Computed values

At the r²SCAN+D3(BJ)-ATM level, monoclinic W2MoN3 [Cm] shows a density of states within about 0.2 eV of the Fermi level of 0.506 states/eV per atom. At the BLYP level, InGaAs2 [R3m] shows a theoretical gap between filled and empty levels of 0.000 eV. At the PET-OMat-S (machine-learned potential) level, the tetragonal VNbO4(100) surface [I-4m2] (5.8 Å film) shows a surface energy of 0.87 J/m2. According to r2SCAN, the neutral oxygen vacancy (next to 2 Fe and 1 Sb) in orthorhombic ferric antimonate [F222] (36-atom cell) has a mean outward shift of the defect site's first shell of neighbours of 0.033 Å and a largest shift of a host atom of 0.184 Å. According to vdW-DF2, substitutional palladium on the copper site in hexagonal CaCuP [P6_3/mmc] (1 in 8) (remark: doubtful: it includes the strain energy of another functional's geometry) has a substitution energy of -0.38 eV. At the PBE+D3(BJ) level, a sheet of InGaSSe [P63mc] (4 layers) shows a mean distance to the nearest neighbour of 2.512 Å, a height between the outermost atoms of 29.27 Å and a mean spacing of the layers of 8.075 Å. At the PBE level, the rhombohedral sodium lanthanum oxide(11-20) surface [R-3m] (5.4 Å film) (remark: doubtful: it includes the strain energy of another functional's geometry) shows a surface energy of 1.13 J/m2. According to r²SCAN+rVV10, substitutional aluminum on the tin site (site 2 of 2) in trigonal ZrSn2SSe5 [P3m1] (1 in 8) (remark: doubtful: it includes the strain energy of another functional's geometry) has a substitution energy of -0.30 eV. At the revTPSS level, the orthorhombic magnesium carbonate(110) surface [Pnma] (4.7 Å film) shows an ionization energy of 6.77 eV. At the PBEsol level, a (10-10) film of AlCu (about 7 Å thick ({211} on the underlying cubic axes)) shows a density of states within about 0.2 eV of the Fermi level of 0.286 states/eV per atom. At the PBEsol level, the trigonal AlBNP(11-20) surface [P3m1] (6.3 Å film) shows an ionization energy of 5.30 eV. At the revPBE level, monoclinic Y6TaNbO14 [C2/m] (remark: doubtful: it includes the strain energy of another functional's geometry) shows an energy of mixing from Y3TaO7 and Y3NbO7 in the Cmcm structure of -0.026 meV/atom.